First-principles data

[HSE06] monoclinic ZrO2 (space group P21/c), Ga on Zr's site next to Sc on Zr's site, charge -1, spin 1/2, about C1 symmetry, nucleus: Zr with 7 O at 2.05 to 2.27 Å, 3.68 Å from the atom with the most spin (remark: this charge is never the stable one; the isotropic part lacks core polarization): ⁹¹Zr dipolar hyperfine term T (A∥ = a_iso + 2T) = -0.12 MHz